1. amorphous In-Ga-Zn oxide (In:Ga:Zn = 3:1:2), Ga atom (neighbours O at 1.83, 1.85 and 1.86 Å; H at 1.60 Å; nearest metal Ga at 3.10 Å; 1.6 Å from the defect) at an O vacancy holding one H (charge +1; as H on metal; the missing O was bonded to 2 In and 1 Ga; nearest metals Ga at 1.8 Å, In at 2.2 Å, In at 2.4 Å, Ga at 3.4 Å and Zn at 3.5 Å): LAK ΔSCF on r2SCAN geometries (remark: not checked against measurements; a learned potential made the glass; without the cell's charged background, about 0.2 eV higher per unit of positive charge) core-level Ga 2p binding-energy shift (relative to its element's mean in the defect-free film) 0.48 eV
2. YAl in Cmcm, random substitution of aluminum by yttrium, 6.2 per 100 lattice sites, or 12% of the Al sites, atoms at rest, averaged over directions: PBEsol + Kubo-Greenwood (remark: not checked against measurements; even the perfect host changes shape in PBEsol, so it may not keep this structure; a cell changed shape, which a film might not allow) residual resistivity 152 μΩ cm, residual resistivity per defect concentration 24 μΩ cm per % of sites
3. bare Ru(0001), reaction CHO2* → H* + CO2 at a full inhibitor layer of HCOOH (bound by HCOOH → CHO2* + ½ H2; 7.6 per nm²), 1.57 nm² cell: RPBE//r2SCAN+rVV10 (remark: r2SCAN+rVV10 missed its lab check on layers' densities and losses; a higher saddle may lie on the way) activation barrier 1.14 eV
4. amorphous Si₃N₄ with 4.3 NH₂ and 4.3 NH per 100 Å² of surface, reaction N-H* + Mo(NMe2)4 → N-Mo(NMe2)3* + HNMe2 (Mo(NMe2)4 = tetrakis(dimethylamido)molybdenum) at a full inhibitor layer of acetic acid (bound by AcOH + NH2* → C2H3O2* + NH3; 4.3 per nm²), 1.16 nm² cell, gas at 10 Pa: transition-state theory on optB88-vdW//r2SCAN+rVV10 (remark: not checked against measurements; its edge-sharing tetrahedra may be unusually reactive; its electronic state is in doubt; one patch of a glass that a learned potential made; the slab has a lower form; with estimated vibrations) log10 of the net rate per site in s⁻¹, ignoring competing reactions (150 °C) -15.1, log10 of the net rate per site in s⁻¹, ignoring competing reactions (250 °C) -12.7, log10 of the net rate per site in s⁻¹, ignoring competing reactions (350 °C) -11.1
5. N vacancy near the interface of a Si₃N₄ layer on the polar faces of GaN, 1.4 Å into the GaN from interface 1, the Ga face, (0001), of GaN against Si3N4, total charge +2, reaction: H in the N vacancy → the vacancy + H on a nearby anion: HSE06 (remark: one path at one site in one model; not checked against measurements) forward barrier 2.35 eV, reverse barrier 1.49 eV, reaction energy (final less initial state) 0.86 eV
6. zinc-blende GaAs in F-43m, Sn migration by the vacancy mechanism, path: the lowest for long-range travel, on Ga's site, paired with a vacancy of Ga, charge -2: HSE06 migration barrier 2.17 eV
7. Al(acac)(CH3)2 adsorbed on Co(0001), acac: acetylacetonate: RPBE//rev-vdW-DF2 (remark: the same calculation in rev-vdW-DF2 missed its lab check) adsorption energy (negative if bound) 1.32 eV, formation energy (against Al(s), CH4(g), H2O(g) and H2(g)) 7.11 eV
8. non-crystalline In-Zn oxide of metal composition In:Zn = 2:1, O atom (bonded to 2 In and 1 Zn at 1.99 to 2.18 Å), defect-free, quenched sample 1: r2SCAN with semicore states (remark: such values missed their lab check; a learned potential made the glass) quadrupole coupling C_Q of ¹⁷O -3.46 MHz
9. gas-phase reaction InMe2(dmp) + H2O → InMe(OH)(dmp) + CH4, dmp: 3-dimethylaminopropyl: PBE0-D3(BJ) magnitude of the transition state's imaginary frequency 1061 cm-1, O-H distance in the transition state (breaking bond) 1.164 Å, In-C distance in the transition state (breaking bond) 2.495 Å, C-H distance in the transition state (forming bond) 1.486 Å, In-O distance in the transition state (forming bond) 2.272 Å
10. amorphous In-Ga-Zn oxide (In:Ga:Zn = 1:1:2), O atom (bonded to 1 In, 1 Ga and 1 Zn; 2.81 Å from the defect) at an O vacancy (charge 0; the missing O was bonded to 1 In, 1 Ga and 2 Zn; nearest metals Zn at 1.8 Å, Ga at 2.1 Å, In at 2.5 Å, Zn at 2.6 Å and Zn at 2.9 Å): r2SCAN (remark: such values missed their lab check; a learned potential made the glass) quadrupole coupling C_Q of ¹⁷O 4.24 MHz, field-gradient asymmetry η 0.38
11. P + Cu system (two neutral atoms in free space), lowest electronic state found, head-on collision, by centre-of-mass energy: scalar-relativistic Hartree-Fock (remark: not checked against measurements) distance of closest approach (at 1000 eV) 0.4706 Å, distance of closest approach (at 3000 eV) 0.3155 Å
12. gas-phase reaction [AlMe2I]2 → 2 AlMe2I: a collision-limit estimate on ωB97M(2)//PBE0-D3(BJ) (remark: not checked against measurements) log10 of an upper bound on the high-pressure rate constant in s⁻¹ (200 °C) 7.3, log10 of an upper bound on the high-pressure rate constant in s⁻¹ (300 °C) 9.4, log10 of an upper bound on the high-pressure rate constant in s⁻¹ (400 °C) 10.8
13. gas-phase electron-impact dissociative ionization Ir(C₂H₄)(CO) + e⁻ → CO⁺ + Ir(C₂H₄) + 2e⁻: CCSD(T)//ωB97X-D3(BJ) (remark: not checked against measurements) thermochemical threshold energy at 0 K 16.25 eV
14. amorphous multicomponent oxide with In, Ga and Zn cations in a mole ratio of 2:1:1, O atom (bonded to 2 In, 1 Ga and 1 Zn at 1.86 to 2.45 Å), defect-free, quenched sample 6: r2SCAN (remark: such values missed their lab check; a learned potential made the glass; the sign means little, as η is near 1) quadrupole coupling C_Q of ¹⁷O -3.15 MHz, field-gradient asymmetry η 0.95
15. w-GaN with 18.8% Ti and 6.25% compensating vacancies on the cation sublattice, stress-free, one quasi-random Ga36Ti9N48 cell: r2SCAN+rVV10 mean Born effective charge of Ga (perpendicular to c) 2.74 e, mean Born effective charge of Ga (along c) 2.89 e, mean Born effective charge of Ti (perpendicular to c) 3.37 e, mean Born effective charge of Ti (along c) 3.75 e, mean Born effective charge of N (perpendicular to c) -2.69 e, mean Born effective charge of N (along c) -2.87 e
16. initially pristine α-MoO₃(010) with HF adsorbed at 5.4 nm⁻², 1.29 nm² cell: r2SCAN+rVV10 (remark: a rebuilt layer, which a real surface needn't reach; the slab may be too thin) mean Bader charge (added F bonded to 1 Mo) -0.60 e, mean F-Mo bond length (added F bonded to 1 Mo) 1.856 Å
17. hydrogen-passivated Si(100)-2×1 surface with one hydrogen atom on each dimer atom, etch step (*Si)2(*SiH)SnF + HF(g) → (*Si)(*SiH)SnF2 + *SiH (HF breaking the Sn-Si back bond; Sn in place of the reacting Si atom), 1.18 nm² cell: transition-state theory on r2SCAN+rVV10 (remark: this method missed its lab check on barriers) log10 of the rate of crossing the barrier in s⁻¹ (from the gas at 1 Torr, per free site, 250 °C) -4.9, log10 of the rate of crossing the barrier in s⁻¹ (from the gas at 1 Torr, per free site, 600 °C) -1.6, log10 of the rate constant of crossing the barrier in s⁻¹ (from the adsorbed state, 25 °C) -11.0, log10 of the rate constant of crossing the barrier in s⁻¹ (from the adsorbed state, 250 °C) -0.7, log10 of the rate constant of crossing the barrier in s⁻¹ (from the adsorbed state, 600 °C) 4.8
18. gaseous c-Si5H10, name: cyclopentasilane: binary-encounter-Bethe (BEB) theory on Hartree-Fock orbitals with an ωB97M-V threshold peak total electron-impact ionization cross section 20.3 Å²
19. the gas-phase dissociation LaBr → La + Br: CCSD(T)//ωB97X-D3(BJ) (remark: not checked against measurements; includes a large, rough spin-orbit shift; a ground state's spin is unsure; spin-contaminated; an atom's spin-orbit lowering may be too small) bond dissociation energy at 0 K 4.34 eV
20. zinc-blende InAs in F-43m, Be on In's site, charge -1: r2SCAN (remark: the host's gap nearly or wholly closes in this functional) stretching force constant between Be and As (the 4 nearest As) 2.9 eV/Å²
21. non-crystalline In-Zn oxide of metal composition In:Zn = 1:1, O atom (bonded to 1 In and 3 Zn; 3.27 Å from the defect) at an O vacancy (charge 0; the missing O was bonded to 1 In and 3 Zn; nearest metals Zn at 1.4 Å, Zn at 1.8 Å, Zn at 1.9 Å, In at 2.3 Å and Zn at 3.0 Å): r2SCAN (remark: not checked against measurements; a learned potential made the glass; with the core hole its sign may differ) initial-state O 1s binding-energy shift (relative to its element's mean in the defect-free film) -0.02 eV, initial-state O 1s binding-energy shift (relative to the same atom without the defect) 0.12 eV
22. the reaction C2* → 2 C* on Mo(110) precovered with 10.7 O per nm², 1.12 nm² cell: harmonic transition-state theory on rev-vdW-DF2 (remark: this method missed its lab check on clean surfaces' barriers; the layer has a lower arrangement that the search missed; the layer rearranges into a higher form than its reference, and a lower one may exist) log10 of the backward rate constant in s⁻¹ (300 °C, per site at unit coverages) -6.9
23. Si-O bond breaking by HCl(aq) in SiO₂ modeled as a Si(OSiH₃)₂(OH)-OSiH₃ cluster, 3 further explicit waters, etchant at 1 mol/L, its parts already together, an alternative to the lowest path found, associative path: ωB97M-V/C-PCM//B3LYP-D4 (remark: this method missed its lab check) Gibbs energy barrier at 25 °C (largest rise from the reactants or any minimum reached first) 88.5 kJ/mol
24. tetragonal SnO₂ (P42/mnm) doped with 8.6×10²⁰ cm⁻³ Ge (3.12% of the Sn sites), periodic array of neutral dopants, at the undoped r2SCAN lattice, no spin-orbit coupling: TASK on r2SCAN geometries (remark: not checked against measurements) shift of the valence band edge on doping (aligned at the host's cores) 0.049 eV, spectral weight kept by the valence band edge 97 %, share of the valence band edge on Ge 0.0 %, shift of the conduction band edge on doping (aligned at the host's cores) -0.059 eV, spectral weight kept by the conduction band edge 99 %, share of the conduction band edge on Ge 2.4 %
25. the gas-phase dissociation SiF2ClBr⁻ → SiFClBr⁻ + F: ωB97M-V//ωB97X-D3(BJ) (remark: not checked against measurements) dissociation energy at 0 K 4.38 eV
26. copper (Cu) in Fm3̄m, interstitial N paired with Mn substituting for Cu, 108-site supercell: RPBE on rescaled r2SCAN geometries (remark: not checked against measurements) binding energy (of the most stable configuration found, positive if they attract) 0.664 eV
27. β-ZrF4(100), reaction Zr* + 4 F* + 2 H2(g) → Zr vacancy + ZrH2F2(g) + 2 HF(g) at a top Zr atom (originally bonded to 6 F), 1.54 nm² cell: ωB97M-V//r2SCAN+rVV10 (remark: r2SCAN+rVV10 missed its lab check on which materials etch) overall reaction energy per atom removed 7.85 eV
28. pristine (100) surface of TiN, reaction [C5H7O2]* + TiCl4 → Cl* + [C5H7O2]TiCl3* at a full inhibitor layer of acetylacetone (enol) (bound by Hacac → C5H7O2* + ½ H2; 3.4 per nm²), 1.78 nm² cell, gas at 10 Pa: transition-state theory on optB88-vdW//r2SCAN+rVV10 (remark: not checked against measurements; from a constrained structure, not a true saddle; the adsorbed precursor is ionized, so this holds only at about one per cell; the top may be a constrained point on the way into the layer; with estimated vibrations) Arrhenius activation energy of the reaction from the adsorbed state (250 °C) 1.94 eV, log10 of the rate constant of the reaction from the adsorbed state in s⁻¹ (250 °C) -7.2, log10 of the forward rate per site in s⁻¹, ignoring the reverse reaction (250 °C) -10.8
29. amorphous In-Ga-Zn oxide (In:Ga:Zn = 5:1:3), In atom (neighbours O at 2.01, 2.06, 2.23 and 2.25 Å; nearest metal Zn at 3.15 Å; 2.1 Å from the defect) at an O vacancy (charge +1; the missing O was bonded to 3 In and 1 Zn; nearest metals In at 1.9 Å, In at 2.1 Å, In at 2.7 Å, Zn at 2.7 Å and In at 3.6 Å): LAK on r2SCAN geometries (remark: a learned potential made the glass; it may ionize in a larger cell; this form is never the stable one in HSE06) net s spin on the atom (in its PAW sphere) 0.013 electrons, net p spin on the atom (in its PAW sphere) 0.027 electrons, net d spin on the atom (in its PAW sphere) 0.012 electrons
30. gas-phase dissociative electron attachment e⁻ + Pd(allyl)(NH2) → Pd(allyl) + NH2⁻: B2GP-PLYP-D3(BJ)//ωB97X-D3(BJ) (remark: not checked against measurements) thermochemical threshold energy at 0 K 2.40 eV
31. gaseous Nb(O)Me3: PBE0-D3(BJ) (remark: a structure keeps a stray imaginary mode) Nb-O distance (centre to ligand) 1.683 Å, Nb-C distance (centre to ligand) 2.152 Å, intrinsic atomic orbital charge on the central Nb 1.52 e, Bader charge on the central Nb 2.31 e
32. [TeF₂(OH)₂](aq), seesaw, singlet: B3LYP-D4/C-PCM with no outer waters shortest bond length from Te to F 2.007 Å, longest bond length from Te to F 2.041 Å, bond length from Te to hydroxide 1.951 Å